Simulation summary

When orthorhombic InZn2PS2 (Cmc2_1) (temperature: 300) is calculated with HSE06, the lattice thermal conductivity (LTC) along the highest-LTC direction, HSE06-BTE, 300 K is 23.59 W m-1 K-1, the orientation-averaged phonon thermal conductivity at 300 K excluding phonon-isotope scattering (BTE with the HSE06 hybrid functional) is 23.63 W m-1 K-1, the HSE06-BTE ratio of four-phonon to total scattering for heat-conducting modes at T = 300 K is 18.0 %, the mean free path above which phonons carry half of the heat at 300 K (Boltzmann transport, HSE06) is 406.5 nm, the κ_lat (a axis, 300 K, HSE06 BTE) is 23.47 W m-1 K-1 and the κ_L along b at 300 K (BTE, HSE06) is 22.24 W m-1 K-1.
When rhombohedral VAlMg2O6 (R3) (temperature: 300, grain: 20) is calculated with HSE06, the lattice thermal conductivity (LTC) along the highest-LTC direction, HSE06-BTE, 300 K is 8.30 W m-1 K-1, the orientation-averaged phonon thermal conductivity at 300 K excluding phonon-isotope scattering (BTE with the HSE06 hybrid functional) is 8.15 W m-1 K-1, the HSE06-BTE ratio of four-phonon to total scattering for heat-conducting modes at T = 300 K is 4.7 %, the mean free path above which phonons carry half of the heat at 300 K (Boltzmann transport, HSE06) is 31.7 nm, the κ_lat (a axis, 300 K, HSE06 BTE) is 8.30 W m-1 K-1 and the κ_L along b at 300 K (BTE, HSE06) is 8.30 W m-1 K-1.
When HfGeO4 (I41/a) is calculated with HSE06, the lattice thermal conductivity (LTC) along the highest-LTC direction, HSE06-BTE, 300 K is 13.75 W m-1 K-1.
We ran HSE06 on rhombohedral lanthanum aluminum oxide (R-3c) and found that its lattice thermal conductivity (LTC) along the highest-LTC direction, HSE06-BTE, 300 K is 10.72 W m-1 K-1.
When triclinic Nb6MgO16 (P1) (temperature: 300) is calculated with HSE06, the lattice thermal conductivity (LTC) along the highest-LTC direction, HSE06-BTE, 300 K is 4.12 W m-1 K-1, the orientation-averaged phonon thermal conductivity at 300 K excluding phonon-isotope scattering (BTE with the HSE06 hybrid functional) is 3.74 W m-1 K-1, the HSE06-BTE ratio of four-phonon to total scattering for heat-conducting modes at T = 300 K is 6.4 %, the mean free path above which phonons carry half of the heat at 300 K (Boltzmann transport, HSE06) is 14.3 nm, the κ_lat (a axis, 300 K, HSE06 BTE) is 4.09 W m-1 K-1 and the κ_L along b at 300 K (BTE, HSE06) is 3.89 W m-1 K-1.
We ran HSE06 on AuGaO2 (R-3m) (temperature: 300) and found that its lattice thermal conductivity (LTC) along the highest-LTC direction, HSE06-BTE, 300 K is 30.74 W m-1 K-1, its orientation-averaged phonon thermal conductivity at 300 K excluding phonon-isotope scattering (BTE with the HSE06 hybrid functional) is 23.57 W m-1 K-1, its HSE06-BTE ratio of four-phonon to total scattering for heat-conducting modes at T = 300 K is 13.0 %, its mean free path above which phonons carry half of the heat at 300 K (Boltzmann transport, HSE06) is 72.5 nm, its κ_lat (a axis, 300 K, HSE06 BTE) is 19.83 W m-1 K-1 and its κ_L along b at 300 K (BTE, HSE06) is 19.83 W m-1 K-1.
When rhombohedral W6BaBr3Cl11 (R3) (temperature: 300) is calculated with HSE06, the lattice thermal conductivity (LTC) along the highest-LTC direction, HSE06-BTE, 300 K is 0.27 W m-1 K-1, the orientation-averaged phonon thermal conductivity at 300 K excluding phonon-isotope scattering (BTE with the HSE06 hybrid functional) is 0.28 W m-1 K-1, the HSE06-BTE ratio of four-phonon to total scattering for heat-conducting modes at T = 300 K is 38.0 %, the mean free path above which phonons carry half of the heat at 300 K (Boltzmann transport, HSE06) is 9.6 nm, the κ_lat (a axis, 300 K, HSE06 BTE) is 0.27 W m-1 K-1 and the κ_L along b at 300 K (BTE, HSE06) is 0.27 W m-1 K-1.
We ran HSE06 on rhombohedral scandium orthoaluminate (R3c) (temperature: 300, grain: 20) and found that its lattice thermal conductivity (LTC) along the highest-LTC direction, HSE06-BTE, 300 K is 15.45 W m-1 K-1, its orientation-averaged phonon thermal conductivity at 300 K excluding phonon-isotope scattering (BTE with the HSE06 hybrid functional) is 15.28 W m-1 K-1, its HSE06-BTE ratio of four-phonon to total scattering for heat-conducting modes at T = 300 K is 2.4 %, its mean free path above which phonons carry half of the heat at 300 K (Boltzmann transport, HSE06) is 57.9 nm, its κ_lat (a axis, 300 K, HSE06 BTE) is 15.45 W m-1 K-1 and its κ_L along b at 300 K (BTE, HSE06) is 15.45 W m-1 K-1.